Calculated properties

Within optB88-vdW, CaF2-type NiSi₂ (uniaxially strained by +3% along [110]) is found to have a lowest q = 0 optical phonon frequency ν_opt (minus sign if imaginary) of 264.4 cm-1.
Within PET-OMAD-S (machine-learned potential), NiAl (P213) is found to have a lowest q = 0 optical phonon frequency ν_opt (minus sign if imaginary) of 159.6 cm-1.
vacancy-ordered double perovskite HfCs₂Br₆ (at the lattice parameters of Cs₂HfCl₆) was studied in HSE06, where its lowest q = 0 optical phonon frequency ν_opt (minus sign if imaginary) equals 36.86 cm-1.
Within r2SCAN+D3(BJ), Hf₂SSe₂Te (P3m1) (uniaxially strained by +1.5% along [112̄0]) is found to have a lowest q = 0 optical phonon frequency ν_opt (minus sign if imaginary) of 19.95 cm-1.
GaMoNbSc (P4mm) (+1% biaxial (110) strain at constant perpendicular cell length) was studied in HISS, where its lowest q = 0 optical phonon frequency ν_opt (minus sign if imaginary) equals 86.08 cm-1.
Within HSE06, AgPdY₂ (P4/mmm) (+2% biaxial (110) strain at constant perpendicular cell length) is found to have a lowest q = 0 optical phonon frequency ν_opt (minus sign if imaginary) of 70.04 cm-1.
GeSiO₄ (Cmmm) ((001) in-plane biaxial strain of -1%) was studied in PBEsol, where its lowest q = 0 optical phonon frequency ν_opt (minus sign if imaginary) equals 178.5 cm-1, its average lattice thermal conductivity at 300 K equals 54.03 W/m·K and its mean κ_lat of the monoisotopic crystal at T = 300 K equals 57.01 W/m·K.
Within PBEsol, Zn₃Co₆Mo₂Cr (Cmmm) (at the lattice parameters of CrMo₂Ir₆Zn₃) is found to have a lowest q = 0 optical phonon frequency ν_opt (minus sign if imaginary) of 88.98 cm-1.
La4S2TeSeH4 (C2/m) was studied in PBEsol, where its lowest q = 0 optical phonon frequency ν_opt (minus sign if imaginary) equals 82.50 cm-1, its mean electronic dielectric constant ε_∞ equals 8.570 and its mean long-wavelength refractive index equals 2.928.
Within rVV10, PtHf₂S₄Se₂ (P3m1) is found to have a lowest q = 0 optical phonon frequency ν_opt (minus sign if imaginary) of 20.06 cm-1.
Within r2SCAN+D3(BJ), layered perovskite MgRb₂F₄ is found to have a lowest q = 0 optical phonon frequency ν_opt (minus sign if imaginary) of 84.31 cm-1, a mean electronic dielectric constant ε_∞ of 2.090, a mean long-wavelength refractive index of 1.446 and an extraordinary minus ordinary refractive index of -0.004.
Within r2SCAN, GaCd₂LiS₄ (I4̄2m) ((001) in-plane biaxial strain of +1.5%) is found to have a lowest q = 0 optical phonon frequency ν_opt (minus sign if imaginary) of 67.06 cm-1.